Simulation summary

| Compound | Space group | Case | Theory | Remark | Result |
|---|---|---|---|---|---|
| Ba$_3$SiO$_5$ | I4/mcm, tetragonal | - | DFT (PBEsol) | - | calculated minimum direct band gap 3.393 eV |
| NaCuFeTeSe | P3m1, trigonal | - | DFT (PBEsol) | - | density of states N(E) averaged over approximately E$_F$ ± 0.4 eV 0.719 states/eV per atom; degree of spin polarisation around E$_F$ -65.68 %; maximum spin magnetic moment on a single atom 3.087 Bohr magnetons |
| ordered Ba$_{0.5}$Sr$_{0.5}$Al$_2$Ge$_2$ | Cmmm, orthorhombic | shear strain of +1.5% between the [100] and [001] directions | PET-OMat-S (machine-learned potential) | doubtful: it relaxed to a cell whose proportions differ from the given one's by over 8% | strain energy 0.371 meV/atom; σ$_{shear}$ 0.354 GPa |
| SrCu$_2$GeSe$_4$ | P3$_2$21, trigonal | - | DFT (r2SCAN) | - | V/N 24 A^3/atom |
| MgSc$_2$SiN$_4$ | I$\bar{4}$2m, tetragonal | - | SevenNet-0 (machine-learned potential) | - | elastic modulus C$_{44}$ 80.31 GPa; Poisson's ratio (Voigt–Reuss–Hill average) 0.333; longitudinal acoustic velocity (polycrystalline average) 8.518 km/s; v$_t$ (polycrystal) 4.260 km/s; Debye temperature from elastic constants 606.9 K |
| ordered CdS$_{0.75}$Te$_{0.25}$ | Cmmm, orthorhombic | - | DFT (PBEsol) | without LO-TO splitting | top zone-centre optical mode 233 cm^-1 |
| SrLa$_3$Mg$_4$ | P4/mmm, tetragonal | - | HISS | - | V/N 33 A^3/atom |
| SrCa$_2$N$_2$ | P$\bar{3}$m1, trigonal | - | WC | - | lowest optical phonon frequency at Γ (imaginary shown as negative) 93.69 cm^-1 |
| PtSe$_2$ | P2$_1$/c, monoclinic | - | SCAN | doubtful: it includes the strain energy of another functional's geometry | formation enthalpy -0.4 eV per atom |
| FePdPt$_2$Ni$_4$ | P$\bar{4}$m2, tetragonal | - | PBEsol+SOC | - | density of states N(E) averaged over approximately E$_F$ ± 0.4 eV 1.226 states/eV per atom; maximum spin magnetic moment on a single atom 2.878 Bohr magnetons; largest magnitude of the atomic orbital moment μ$_L$ 0.093 Bohr magnetons |
| La$_2$Rh | R$\bar{3}$m, rhombohedral | - | DFT (PBEsol) | - | a-axis lattice constant 4.241 Å; crystal density 7.107 g/cm3; average distance from each atom to its closest neighbor 2.846 Å |
| Rb$_2$Ag$_2$TiSe$_4$ | C222, orthorhombic | - | PET-MAD-S 1.6 (machine-learned potential) | without LO-TO splitting | top zone-centre optical mode 317 cm^-1 |